{"formula": "ZnO", "case": "complex formed by a N dopant on an O site and a vacancy on the Zn sublattice, charge -2, Cs symmetry, local vibrational mode: the highest of 3", "xc": "PBEsol at r2SCAN's lattice", "remark": "its lab check passed, but had no case like this", "wave number within the harmonic approximation [cm-1]": 652}
{"formula": "clean (0001) facet of hexagonal La2O3", "case": "band of the C-H stretch of CH3 bonded to N (the 3rd highest in wavenumber of 3 such; one mode per cell) at the reacting site after the step SiMe3(NMe2) → SiMe3* + NMe2*, 1.2 nm² cell", "xc": "PBEsol", "remark": "such values missed their lab check in r2SCAN+rVV10; the product may have lower forms", "wave number (harmonic) [cm-1]": 2627}
{"formula": "rhombohedral perovskite LaAlO3", "case": "complex formed by a vacancy on the La sublattice and H in an interstitial position, charge -2, C2 symmetry, local vibrational mode: the 2nd highest of 2, a bend or wag of H across its bond to O", "xc": "r²SCAN", "wave number within the harmonic approximation [cm-1]": 972, "harmonic vibrational frequency with ¹⁸O substituted for ¹⁶O at an O site 0.97 Å from the defect H atom [cm-1]": 969}
{"formula": "α-cristobalite SiO2(101) with 4.9 single silanols per nm²", "case": "band of the antisymmetric Sn-O stretch of OH bonded to Sn (one mode per cell) at the reacting site before the step Sn-O-H* + HfCl4 → Sn-O-HfCl3* + HCl (earlier: SnCl4 binds at O-H and loses Cl as HCl, then H2O replaces the grafted group's Cl with OH, releasing HCl (three times)), 1.6 nm² cell", "xc": "rev-vdW-DF2", "remark": "such values missed their lab check in r2SCAN+rVV10", "wave number (harmonic) [cm-1]": 568}
{"formula": "β-Si3N4(0001) (NH2: 6.0 nm⁻², NH: 6.0 nm⁻²)", "case": "band of the N-H stretch of weakly hydrogen-bonded NH bonded to Ru and Si (one mode per cell) at the reacting site after the step N-H* + RuCp2 → N-Ru(C5H5)* + CpH, 1.5 nm² cell", "xc": "rev-vdW-DF2", "remark": "such values missed their lab check in r2SCAN+rVV10; the product may have lower forms", "wave number (harmonic) [cm-1]": 3420}
{"formula": "ordered Hf0.5Zr0.5O2", "sg": "Pc, no. 7", "case": "complex formed by a N dopant on an O site and a Si dopant on a Hf site, polar orthorhombic phase, Hf and Zr in alternate (001) planes, charge -1, at a 4-fold site of O, C1 symmetry, local vibrational mode: the 2nd highest of 3", "xc": "HSE06 at r2SCAN's lattice", "remark": "its lab check passed, but had no case like this", "wave number within the harmonic approximation [cm-1]": 906}
{"formula": "cubic BAs", "case": "complex formed by a C dopant on an As site and H in an interstitial position, charge 0, C3v symmetry, local vibrational mode: the 6th highest of 9, mostly of atoms other than the defect's H and C, in a phonon gap", "xc": "r²SCAN", "remark": "its lab check passed, but had no case like this", "wave number within the harmonic approximation [cm-1]": 555}
{"formula": "Mo(110) with no preadsorbed species", "case": "band of the C-C stretch of CH bonded to two C and Mo (mixed with the bend of CH bonded to two C and two Mo; the highest in wavenumber of 3 such; 2 modes per cell) at the reacting site after the step aniline → NHPh* + H* (aniline dissociates at a bond to H), 1.1 nm² cell", "xc": "PBEsol", "remark": "such values missed their lab check in r2SCAN+rVV10; the product may have lower forms", "intensity-weighted harmonic frequency ΣI_iω_i/ΣI_i [cm-1]": 1390}